Simulation summary

r²SCAN gives an In atom (bonded to 5 O; 3.94 Å from the defect) at interstitial H (charge +1; as a hydroxyl; nearest metals In at 2.6 Å, In at 2.6 Å, In at 2.9 Å, In at 3.4 Å and In at 3.5 Å) in amorphous In-Zn oxide (In:Zn = 2:1) (remark: not checked against measurements; a learned potential made the glass; without the cell's charged background, about 0.2 eV higher per unit of positive charge; with the core hole its sign may differ) an initial-state contribution to the In 1s binding energy shift from the average over In atoms in the defect-free film of -0.30 eV and an In 1s binding energy shift without final-state effects, relative to the same atom in the absence of the defect of -0.02 eV.

r²SCAN gives an In atom (bonded to 6 O and 1 H; to 6 O without the defect; 2.27 Å from the defect) at interstitial H (charge -1; as H on metal; nearest metals In at 1.8 Å, In at 2.3 Å, Ga at 2.5 Å, In at 3.2 Å and Ga at 3.5 Å) in amorphous oxide of In and Ga in the atomic ratio 2:1 (remark: not checked against measurements; a learned potential made the glass; usually not the lowest form at this charge; without the cell's charged background, about 0.2 eV higher per unit of positive charge; with the core hole its sign may differ) an initial-state contribution to the In 1s binding energy shift from the average over In atoms in the defect-free film of 0.02 eV and an In 1s binding energy shift without final-state effects, relative to the same atom in the absence of the defect of 0.01 eV.

r²SCAN predicts that an In atom (bonded to 5 O; to 6 O without the defect; 3.89 Å from the defect) at an O vacancy (charge 0; the missing O was bonded to 1 In, 1 Ga and 1 Zn; nearest metals Zn at 1.6 Å, Ga at 1.6 Å, In at 2.2 Å, Ga at 3.2 Å and Ga at 3.7 Å) in amorphous In-Ga-Zn oxide (In:Ga:Zn = 3:2:1) (remark: not checked against measurements; a learned potential made the glass; with the core hole its sign may differ) has an initial-state contribution to the In 1s binding energy shift from the average over In atoms in the defect-free film of 0.12 eV and an In 1s binding energy shift without final-state effects, relative to the same atom in the absence of the defect of 0.09 eV.

r²SCAN predicts that an In atom (neighbours O at 2.07, 2.08, 2.09 and 2.31 Å; H at 1.83 Å; nearest metal In at 3.28 Å; 1.83 Å from the defect) at an O vacancy holding one H (charge -1; as H on metal; the missing O was bonded to 3 In and 1 Ga; nearest metals Ga at 1.7 Å, In at 2.0 Å, In at 2.4 Å, In at 2.7 Å and In at 2.9 Å) in amorphous oxide of In and Ga in the atomic ratio 1:1 (remark: not checked against measurements; a learned potential made the glass; the structure isn't a minimum in HSE06; it may ionize in a larger cell; metals trap two of the electrons, and in HSE06 such forms are almost never as stable as charge +1; without the cell's charged background, about 0.2 eV higher per unit of positive charge; with the core hole its sign may differ) has an initial-state contribution to the In 1s binding energy shift from the average over In atoms in the defect-free film of 0.13 eV and an In 1s binding energy shift without final-state effects, relative to the same atom in the absence of the defect of -0.10 eV.

r²SCAN predicts that an In atom (bonded to 5 O; 3.49 Å from the defect) at two interstitial H from a split H2 (charge 0; as one H on metal and a hydroxyl; the metals nearest to either H are In at 1.8 Å, Zn at 2.3 Å, In at 2.6 Å, In at 2.8 Å and In at 3.2 Å) in amorphous oxide of In and Zn in the atomic ratio 5:1 (remark: not checked against measurements; a learned potential made the glass; with the core hole its sign may differ) has an initial-state contribution to the In 1s binding energy shift from the average over In atoms in the defect-free film of -0.21 eV and an In 1s binding energy shift without final-state effects, relative to the same atom in the absence of the defect of 0.11 eV.